DFT results

Crystal, Space group, System, Method, Remark, Strain normal to the (11-20) plane [%]
hexagonal molybdenum phosphide, -, (11-20) in-plane biaxial strain of -1.5%, r²SCAN, -, 1.231
rhombohedral InAlP2, "R3m, rhombohedral", (11-20) in-plane biaxial strain of +3%, r²SCAN, -, -1.715
hexagonal BeZn2STe2, "P63mc, hexagonal", (11-20) in-plane biaxial strain of -3%, HSE06, -, 2.459
HfTaGaC, P-3m1, +1% biaxial strain in the (11-20) plane, r²SCAN, -, -0.554
trigonal InAuNiSn, "P3m1, trigonal", (11-20) in-plane biaxial strain of +0.75%, r²SCAN, -, -0.966
8H-ZnS, P63mc, -0.8% biaxial strain in the (11-20) plane, r²SCAN, -, 0.673
NiAs-type scandium monotelluride, -, (11-20) in-plane biaxial strain of -2%, r²SCAN, -, 2.216
Mg2Hg2Se3Te, R3m, -2% biaxial strain in the (11-20) plane, r²SCAN, -, 1.998
CoCuIn3, P3m1, +1% biaxial strain in the (11-20) plane, r²SCAN, -, -0.843
hexagonal molybdenum mononitride, "P63/mmc, hexagonal", (11-20) in-plane biaxial strain of +2.4%, r²SCAN, -, -1.440
trigonal Sn2GeSe3, "P3m1, trigonal", (11-20) in-plane biaxial strain of +0.8%, PBEsol, -, -0.470
trigonal Pb5SnS4Se2, "P-3m1, trigonal", (11-20) in-plane biaxial strain of +2.4%, r²SCAN, -, -1.744
hexagonal LiSrP, "P-6m2, hexagonal", (11-20) in-plane biaxial strain of -1.2%, HSE06, -, 0.426
trigonal barium disilicide, -, (11-20) in-plane biaxial strain of -2.25%, r²SCAN, doubtful: two programs disagree under PBEsol, 1.178
InAlN2, P3m1, -0.5% biaxial strain in the (11-20) plane, r²SCAN, -, 0.385
Hf2InN, P63/mmc, +1% biaxial strain in the (11-20) plane, r²SCAN, -, -0.591
YFI2, P63/mmc, +3% biaxial strain in the (11-20) plane, HSE06+D3, -, -1.323
hexagonal-diamond germanium, -, (11-20) in-plane biaxial strain of +2.4%, r²SCAN, -, -0.763
Mg5ZnO6, P-6m2, -1% biaxial strain in the (11-20) plane, r²SCAN, -, 1.167
trigonal ZnHgTe2, "P3m1, trigonal", (11-20) in-plane biaxial strain of -3%, r²SCAN, -, 3.215
wurtzite silicon carbide, -, (11-20) in-plane biaxial strain of +1.6%, r²SCAN, -, -0.414
wurtzite boron phosphide, "P63mc, hexagonal", (11-20) in-plane biaxial strain of +0.75%, HSE06, -, -0.143
MAX-phase Zr2InN, -, (11-20) in-plane biaxial strain of -1%, r²SCAN, -, 0.719
2H delafossite silver aluminate, -, (11-20) in-plane biaxial strain of -1.5%, r²SCAN, -, 0.809
hexagonal diamond silicon, -, (11-20) in-plane biaxial strain of +1%, HSE06, -, -0.438
trigonal Ga2NAs, "P3m1, trigonal", (11-20) in-plane biaxial strain of +1.5%, r²SCAN, -, -1.260
trigonal InGaAlN3, "P3m1, trigonal", (11-20) in-plane biaxial strain of -3%, r²SCAN, -, 2.196
MgCdSnS3, P3m1, -0.5% biaxial strain in the (11-20) plane, HSE06, -, 0.446
hexagonal CsSrCO3F, "P-6m2, hexagonal", (11-20) in-plane biaxial strain of -0.75%, r²SCAN, -, 0.570
trigonal MgZn3Se3Te, "P3m1, trigonal", (11-20) in-plane biaxial strain of -1%, HSE06, -, 0.875
trigonal Ga4In2PSb5, "P3m1, trigonal", (11-20) in-plane biaxial strain of -1.2%, r²SCAN, -, 0.834
rhombohedral CdZn4Se4Te, "R3m, rhombohedral", (11-20) in-plane biaxial strain of -0.8%, r²SCAN, -, 0.644